First-principles data

Ga₆As₅N (P31m) was studied in PBEsol+D3 (remark: doubtful: it includes the strain energy of another functional's geometry), where its energy of mixing from GaN and GaAs in the P63mc structure equals 66.86 meV/atom.
Within DFT-r2SCAN, Zr₄NS(110) (I4₁md) (8.4 Å film) is found to have a mean distance to the nearest neighbour of 2.264 Å, a distance between the film's outermost nuclei of 7.128 Å and a shortest distance between two atoms of 2.097 Å.
A substitutional Sb impurity at the Te site (SbTe) in Li₂BaSiTe₄ (I4̄2m) (1 in 16) was studied in DFT (LDA), where its computed widest gap near the Fermi level equals 0.364 eV and its computed gap between filled and empty levels equals 0.000 eV.
Within DFT-PBEsol, Cd₃S₂Te(101̄0) (P6₃mc) (11.1 Å film) is found to have a surface energy of 0.25 J/m².
Hf2VC3 (P-3m1) was studied in PET-OMat-S (machine-learned potential), where its volume equals 11.3 Å³ per atom.
Cu₂CoGeO₅ (C2/m) was studied in optB88-vdW, where its net moment equals 0.30 μB per atom.
The (10-11) surface of Ba2Sr7 (P-3m1) (10.5 Å film) was studied in DFT-HSE06, where its density of states within about 0.2 eV of the Fermi level equals 1.299 states/eV per atom.
V₂Ni₁₃(100) (P1̄) (8.5 Å film) was studied in HISS, where its density of states within about 0.2 eV of the Fermi level equals 0.402 states/eV per atom.
Within DFT-r2SCAN, Pb₃Sn₂S₂Se₃(112̄0) (R3m) (8.4 Å film) (remark: doubtful: the cells may differ in a second way, such as a distortion that only some of them made, so their differences needn't come from the stated change) is found to have an ionization potential of 4.56 eV.
Within Stillinger-Weber (force field), ordered Zn₀.₂₅Hg₀.₇₅S (P6₃mc) is found to have an elastic constant C44 of 18.85 GPa, a highest zone-centre vibration of the computed cell of 416.0 cm⁻¹, an energy of mixing from ZnS and HgS in the P63mc structure of 8.51 meV/atom, a Poisson's ratio (Hill average) of 0.355, a longitudinal speed of sound in a polycrystal of 3.735 km/s and a transverse speed of sound in a polycrystal of 1.772 km/s.
Within DFT-HSE06, a substitutional Hf impurity at the Sc site (HfSc) in BaScO₃ (Pm3̄m) (1 in 8) is found to have a density of states within about 0.4 eV of the Fermi level of 0.740 states/eV per atom.
Within PET-OMat-S (machine-learned potential), Sc₂Se(101̄1) (P6₃/mmc) (8.9 Å film) is found to have a surface energy of 0.88 J/m².
Within DFT-HSE06, a substitutional S impurity at the O site (SO) in strontium indate (Fd3̄m) (1 in 16) is found to have a computed widest gap near the Fermi level of 2.766 eV and a computed gap between filled and empty levels of 2.766 eV. In experiments on undoped SrIn2O4 (tunnel structure, Pnma), the band gap is 3.6 eV.
The (101) surface of Pt3Cu4 (I4/mmm) (8.2 Å film) was studied in DFT-r2SCAN, where its work function equals 4.92 eV.
K₂HgTe₂(110) (C2/m) (14.6 Å film) was studied in DFT-PBEsol, where its mean distance to the nearest neighbour equals 2.942 Å, its distance between the film's outermost nuclei equals 12.71 Å and its shortest distance between two atoms equals 2.611 Å.
A neutral native Li interstitial (Liᵢ) in Li₂HgHF₆ (C2/m) (30-atom cell) was studied in DFT-r2SCAN, where its largest shift of a host atom equals 0.306 Å.